gaseous Sn(OMe) (name: methoxotin) was studied in ωB97M-V//ωB97X-D3(BJ), where its Sn 5p contribution to the orbital occupied by the extra electron at the optimized anion geometry equals 93 %, its O 2p contribution to the orbital occupied by the extra electron at the optimized anion geometry equals 5 % and its RMS radius of the excess-electron orbital in the relaxed anion equals 2.2 Å. Within ωB97M-V//ωB97X-D3(BJ), gaseous SnCl2(PMe3) (name: dichloro(trimethylphosphine)tin) is found to have a Sn 5p contribution to the orbital occupied by the extra electron at the optimized anion geometry of 84 %, a Cl 3p contribution to the orbital occupied by the extra electron at the optimized anion geometry of 8 % and an RMS radius of the excess-electron orbital in the relaxed anion of 2.1 Å. gaseous SnH2(OH)2 (name: dihydridodihydroxotin) was studied in ωB97M-V//ωB97X-D3(BJ), where its Sn 5p contribution to the orbital occupied by the extra electron at the optimized anion geometry equals 44 %, its Sn 5s contribution to the orbital occupied by the extra electron at the optimized anion geometry equals 18 %, its H 1s contribution to the orbital occupied by the extra electron at the optimized anion geometry equals 17 %, its O 2p contribution to the orbital occupied by the extra electron at the optimized anion geometry equals 16 %, its share of the attached electron's orbital in the relaxed anion not accounted for by the isolated atoms' occupied shells equals 5 % and its RMS radius of the excess-electron orbital in the relaxed anion equals 2.1 Å. Within ωB97M-V//ωB97X-D3(BJ), gaseous SnEt2Cl (name: chlorodiethyltin) is found to have a Sn 5p contribution to the orbital occupied by the extra electron at the optimized anion geometry of 47 %, a Sn 5s contribution to the orbital occupied by the extra electron at the optimized anion geometry of 21 %, a C 2p contribution to the orbital occupied by the extra electron at the optimized anion geometry of 18 %, a Cl 3p contribution to the orbital occupied by the extra electron at the optimized anion geometry of 5 %, a H 1s contribution to the orbital occupied by the extra electron at the optimized anion geometry of 4 % and an RMS radius of the excess-electron orbital in the relaxed anion of 2.1 Å. Within ωB97M-V//ωB97X-D3(BJ), gaseous SnH2 (name: tin dihydride) is found to have a Sn 5p contribution to the orbital occupied by the extra electron at the optimized anion geometry of 100 % and an RMS radius of the excess-electron orbital in the relaxed anion of 2.2 Å.